DFT results

[Zr(C2H3O2)(OH)4(H2O)]⁻ dissolved in water, distorted octahedral, singlet, ligand bound by 1 carboxyl O; ligand, in any protonation state: acetate | B3LYP-D4/C-PCM with no outer waters | bond distance d(O–H) for the H with the most positive atomic charge 0.970 Å | zero-point vibrational energy 322.2 kJ mol⁻¹ | zirconium coordination number (CN) 6
[TiF(OH)3(H2O)2] dissolved in water, distorted octahedral singlet complex | B3LYP-D4/C-PCM with no outer waters | bond distance d(O–H) for the H with the most positive atomic charge 0.971 Å | zero-point vibrational energy 231.0 kJ mol⁻¹ | titanium coordination number (CN) 6
aqueous [HfF5(H2O)2]⁻, pentagonal bipyramidal, singlet | B3LYP-D4/C-PCM with no outer waters | bond distance d(O–H) for the H with the most positive atomic charge 0.970 Å | zero-point vibrational energy 150.5 kJ mol⁻¹ | hafnium coordination number (CN) 7
aqueous [Sb(OH)2(H2O)2]⁺, seesaw, singlet | B3LYP-D4/C-PCM with no outer waters | bond distance d(O–H) for the H with the most positive atomic charge 0.974 Å | zero-point vibrational energy 193.8 kJ mol⁻¹ | antimony coordination number (CN) 4
aqueous species Ce(C4H4O6)(H2O)6²⁺, square antiprismatic, singlet, ligand bound by 1 alcohol O and 1 carboxyl O, protonated at alcohol O and carboxyl O; ligand, in any protonation state: L-tartrate | B3LYP-D4/C-PCM with no outer waters | bond distance d(O–H) for the H with the most positive atomic charge 0.971 Å | zero-point vibrational energy 619.5 kJ mol⁻¹ | cerium coordination number (CN) 8
[Co(C2H8N2)(OH)(H2O)2]+ (solvent: water), trigonal bipyramidal, quartet, ligand bound by 2 amine N; ligand, in any protonation state: ethylenediamine | B3LYP-D4/C-PCM with no outer waters | bond distance d(O–H) for the H with the most positive atomic charge 0.971 Å | zero-point vibrational energy 459.8 kJ mol⁻¹ | cobalt coordination number (CN) 5
aqueous [Ni(C6H4O2)(H2O)4], octahedral, triplet, ligand bound by 2 phenolic O; ligand, in any protonation state: catecholate | B3LYP-D4/C-PCM with no outer waters (remark: a structure keeps a stray imaginary mode) | bond distance d(O–H) for the H with the most positive atomic charge 0.971 Å | zero-point vibrational energy 481.8 kJ mol⁻¹ | nickel coordination number (CN) 6
[Cr(C2H7NO)(H2O)5]3+ cation in aqueous media, octahedral, quartet, ligand bound by 1 alcohol O, protonated at amine N; ligand, in any protonation state: ethanolamine | B3LYP-D4/C-PCM with no outer waters | bond distance d(O–H) for the H with the most positive atomic charge 0.974 Å | zero-point vibrational energy 600.9 kJ mol⁻¹ | chromium coordination number (CN) 6
aqueous [Au(C3H4N2)(OH)(H2O)2]²⁺, square planar, singlet, ligand bound by 1 ring N, protonated at ring N; ligand, in any protonation state: imidazole | B3LYP-D4/C-PCM with no outer waters | bond distance d(O–H) for the H with the most positive atomic charge 0.978 Å | zero-point vibrational energy 365.9 kJ mol⁻¹ | gold coordination number (CN) 4
aqueous [ZrCl2(H2O)6]²⁺, dodecahedral, singlet | B3LYP-D4/C-PCM with no outer waters | bond distance d(O–H) for the H with the most positive atomic charge 0.972 Å | zero-point vibrational energy 404.6 kJ mol⁻¹ | zirconium coordination number (CN) 8
aqueous [Pb(C2H4O7P2)(H2O)]²⁻, distorted pyramidal, with the ion at the apex, singlet, ligand bound by 3 phosphoryl O, protonated at alcohol O; ligand, in any protonation state: 1-hydroxyethane-1,1-diphosphonate | B3LYP-D4/C-PCM with no outer waters | bond distance d(O–H) for the H with the most positive atomic charge 0.970 Å | zero-point vibrational energy 285.4 kJ mol⁻¹ | lead coordination number (CN) 4
aqueous [Al(C3H2O4)(H2O)4]⁺, octahedral, singlet, ligand bound by 2 carboxyl O; ligand, in any protonation state: malonate | B3LYP-D4/C-PCM with no outer waters | bond distance d(O–H) for the H with the most positive atomic charge 0.972 Å | zero-point vibrational energy 412.0 kJ mol⁻¹ | aluminum coordination number (CN) 6
[Si(C7H4O3)(OH)3]⁻ dissolved in water, trigonal bipyramidal, singlet, ligand bound by 1 carboxyl O and 1 phenolic O; ligand, in any protonation state: salicylate | B3LYP-D4/C-PCM with no outer waters | bond distance d(O–H) for the H with the most positive atomic charge 0.968 Å | zero-point vibrational energy 373.5 kJ mol⁻¹ | silicon coordination number (CN) 5
aqueous species In(H2PO4)(H2O)5²⁺, octahedral, singlet, ligand bound by 1 phosphoryl O, protonated at phosphoryl O ×2; ligand, in any protonation state: phosphate | B3LYP-D4/C-PCM with no outer waters | bond distance d(O–H) for the H with the most positive atomic charge 0.974 Å | zero-point vibrational energy 429.1 kJ mol⁻¹ | indium coordination number (CN) 6
aqueous [Bi(NH3)6(H2O)]³⁺, capped octahedral, singlet | B3LYP-D4/C-PCM with no outer waters | bond distance d(O–H) for the H with the most positive atomic charge 0.970 Å | zero-point vibrational energy 653.8 kJ mol⁻¹ | bismuth coordination number (CN) 7
aqueous [PtCl(OH)5]²⁻, octahedral, singlet | B3LYP-D4/C-PCM with no outer waters | bond distance d(O–H) for the H with the most positive atomic charge 0.971 Å | zero-point vibrational energy 175.9 kJ mol⁻¹ | platinum coordination number (CN) 6
aqueous [Y(OH)4(H2O)2]⁻, distorted octahedral, singlet | B3LYP-D4/C-PCM with no outer waters | bond distance d(O–H) for the H with the most positive atomic charge 0.969 Å | zero-point vibrational energy 243.0 kJ mol⁻¹ | yttrium coordination number (CN) 6
aqueous [WO2F3(OH)]²⁻, distorted octahedral, singlet | B3LYP-D4/C-PCM with no outer waters | bond distance d(O–H) for the H with the most positive atomic charge 0.969 Å | zero-point vibrational energy 63.9 kJ mol⁻¹ | tungsten coordination number (CN) 6
aqueous [RuF5(H2O)]²⁻, octahedral, doublet | B3LYP-D4/C-PCM with no outer waters | bond distance d(O–H) for the H with the most positive atomic charge 0.973 Å | zero-point vibrational energy 88.7 kJ mol⁻¹ | ruthenium coordination number (CN) 6
[WOF3(OH)(H2O)] dissolved in water, distorted octahedral singlet complex | B3LYP-D4/C-PCM with no outer waters | bond distance d(O–H) for the H with the most positive atomic charge 0.973 Å | zero-point vibrational energy 125.0 kJ mol⁻¹ | tungsten coordination number (CN) 6
aqueous [Ti(SO4)(H2O)5]²⁺, pentagonal bipyramidal, singlet, ligand bound by 2 sulfuryl O; ligand, in any protonation state: sulfate | B3LYP-D4/C-PCM with no outer waters | bond distance d(O–H) for the H with the most positive atomic charge 0.975 Å | zero-point vibrational energy 378.9 kJ mol⁻¹ | titanium coordination number (CN) 7
aqueous species Ti(C6H5O2)(OH)(H2O)4²⁺, octahedral, singlet, ligand bound by 1 phenolic O, protonated at phenolic O; ligand, in any protonation state: catecholate | B3LYP-D4/C-PCM with no outer waters | bond distance d(O–H) for the H with the most positive atomic charge 0.973 Å | zero-point vibrational energy 563.9 kJ mol⁻¹ | titanium coordination number (CN) 6
[CrF(H2O)5]+ (solvent: water), octahedral geometry, quintet state | B3LYP-D4/C-PCM with no outer waters | bond distance d(O–H) for the H with the most positive atomic charge 0.972 Å | zero-point vibrational energy 317.4 kJ mol⁻¹ | chromium coordination number (CN) 6
[Cu(C2H3O2)2(H2O)3] dissolved in water, square pyramidal, doublet, ligand bound by 2 carboxyl O; ligand, in any protonation state: acetate | B3LYP-D4/C-PCM with no outer waters | bond distance d(O–H) for the H with the most positive atomic charge 0.971 Å | zero-point vibrational energy 459.3 kJ mol⁻¹ | copper coordination number (CN) 5